Calculated properties

When a free-standing (011) film of 8 cation layers cut from polar orthorhombic (Pca21) HfO2 (polar axis c, with 1 × (F⁻ added on the positive face and H⁺ added on the negative face) per 37 Å² cell) is calculated with r2SCAN+rVV10 (remark: not checked against measurements; the bare film is only metastable), the HF uptake energy of the bare film, normalised to the number of charge pairs placed on its faces (negative if favourable) is -3.737 eV.
We ran HISS on C on O's site near the interface of amorphous HfO2 on amorphous In3GaZn2O8 (6.4 Å into the amorphous In3GaZn2O8 from interface 2) (remark: one site in one model; a metastable level in HSE06; the glass itself may hold the carrier; includes a wider rearrangement of the stack; the same calculation in HSE06 missed its lab check) and found that its Fermi level above the amorphous In3GaZn2O8 VBM at which charge states +5 and +4 have equal formation energy is 0.69 eV.
We ran HSE06-D3(BJ)//r2SCAN+rVV10 with a ωB97M-V cluster correction on the reaction Cl(g) + H* → HCl(g) (abstraction by a radical) at a surface C atom on H-terminated diamond(001)-(2×1) (1.01 nm² cell) (remark: not checked against measurements) and found that its E(separated products) − E(separated reactants) is 0.19 eV.
When an O atom (bonded to 1 Ga and 2 Zn; 3.36 Å from the defect) at an O vacancy holding one H (charge +1; as H on metal; the missing O was bonded to 4 Zn; nearest metals Zn at 1.8 Å, Zn at 2.1 Å, Zn at 2.7 Å, Zn at 2.8 Å and Ga at 3.5 Å) in amorphous In-Ga-Zn-O (In:Ga:Zn = 1:3:6) is calculated with r²SCAN (remark: such values missed their lab check; a learned potential made the glass), the ¹⁷O quadrupolar coupling constant C_Q is 5.11 MHz and the electric-field-gradient (EFG) asymmetry η is 0.24.
When an O atom (bonded to 2 Ga and 1 Zn; 2.42 Å from the defect) at interstitial H (charge +1; as a hydroxyl; nearest metals Ga at 2.5 Å, Ga at 2.5 Å, Ga at 2.8 Å, Zn at 3.1 Å and Zn at 3.3 Å) in amorphous Ga-Zn oxide (Ga:Zn = 5:1) is calculated with r²SCAN (remark: not checked against measurements; a learned potential made the glass; without the cell's charged background, about 0.2 eV higher per unit of positive charge; with the core hole its sign may differ), the O 1s XPS binding energy shift (initial-state approximation) referenced to the mean of all O sites in the defect-free film is -0.23 eV and the initial-state ΔBE(O 1s) vs. the same atom without the defect is 0.17 eV.
When interstitial Ni at the perfect basal screw dislocation in GaN (space group P63mc) (Burgers vector 1/3⟨11-20⟩, line along ⟨11-20⟩, core structure: shuffle set, in the middle of a six-membered ring, one defect per 12.7 Å of line) is calculated with r²SCAN, the Ni nearest-neighbour distance at the dislocation core (q = +1) is 1.86 angstrom, the net atomic charge of Ni at the dislocation core from Löwdin population analysis, charge state +1 is 0.90 e, the Hirshfeld-projected atomic moment of nickel at the dislocation core for defect charge +1 is 0.64 Bohr magnetons, the separation between the most favourable binding site and the centre of the dislocation core in charge state +1 is 0.5 angstrom and the excess Voronoi volume, in the undecorated dislocation core, of the lowest-energy site for defect charge +1 is 1.4 %.
When the decomposition of AlH(CH3)2* to Al(CH3)2* + H* over Al/Ir-terminated IrAl(110) in the presence of preadsorbed atomic chlorine (7.8 atoms/nm²) (1.02 nm² cell) is calculated with r2SCAN+rVV10//rev-vdW-DF2 (remark: the same calculation in rev-vdW-DF2 missed its lab check on clean surfaces' barriers; the saddle has no imaginary mode on a rigid slab; the layer rearranges into a higher form than its reference, and a lower one may exist; the saddle is mainly another motion than the bond's breaking; the top lies below the separated reactants or products), the reverse barrier referenced to the products adsorbed separately is 0.63 eV.
We ran r2SCAN+rVV10 on Hf0.5Zr0.5O2 (polar orthorhombic Pca2₁) doped with Sc on 12.5% of the cation sublattice and charge-balanced by vacancies on 3.12% of O sites (clamped to the polar phase's (111) plane at 0% biaxial strain, in its own lowest orientation, one quasi-random Hf14Zr14Sc4O62 cell) and found that its volume per cation is 33.49 Å^3 and its mean of the two in-plane normal stresses (positive in tension) is 0.6 GPa.
When the etch reaction MgF2(s) + Hdmae(g) → MgF(dmae)(g) + HF(g) (dmae = 2-dimethylaminoethoxide) of bulk MgF2 crystal (space group P42/mnm) is calculated with rev-vdW-DF2//r2SCAN+rVV10 (remark: only r2SCAN+rVV10 has a lab check's verdict), the overall reaction energy, normalised to the number of atoms removed is 3.71 eV.
We ran r²SCAN on Nb-for-Al substitution at the Σ5 (310)[001] symmetric tilt grain boundary in RhAl of CsCl type (one solute atom per 0.84 nm²) (remark: not checked against measurements) and found that its Rice-Wang ΔW_sep per solute, no solute migration to a better surface site after cleavage (< 0 embrittling) is 0.46 eV, its ΔW_sep (solute at its as-cleaved surface site) is 0.09 J/m2 and its surface binding energy of the solute with respect to a substitutional site in bulk RhAl, solute left in place on cleavage, negative for binding is -0.68 eV.
When a C atom (in C8H20HfN2; bonded to 2 H, N and C; C-N 1.45 Å, C-C 1.53 Å) of the adsorbed product of the step O-Hf(NEt2)3* + H → O-Hf(NEt2)2* + HNEt2 (earlier: Hf(NEt2)4 binds at O-H and loses NEt2 as HNEt2) on (101)-oriented α-cristobalite SiO2 with a single-silanol surface concentration of 4.9 × 10¹⁴ cm⁻² (coverage 0.61 per nm²) is calculated with r2SCAN ΔSCF on r2SCAN+rVV10 geometries (remark: its lab check passed, but had no case like this; the product may have lower forms), the C 1s core-level binding energy (CLBE, from the surface's pre-adsorption vacuum level, aligned to one measured peak) is 291.01 eV.
When one P atom captured by the Si monovacancy in RhSi (rhodium silicide) (space group Pnma) is calculated with r2SCAN+rVV10 on rescaled r2SCAN geometries (remark: not checked against measurements; the lowest interstitial has a host atom off its site, which may take a high barrier to reach; in the undisturbed crystal it would dissolve less, bind to vacancies more strongly and perhaps move faster), the log₁₀(N_vac/N_host) for a trapped P fraction of 0.5 at T = 100 °C is -74.8, the log₁₀(N_vac/N_host) for a trapped P fraction of 0.5 at T = 400 °C is -41.4 and the log₁₀(N_vac/N_host) for a trapped P fraction of 0.5 at T = 800 °C is -25.9.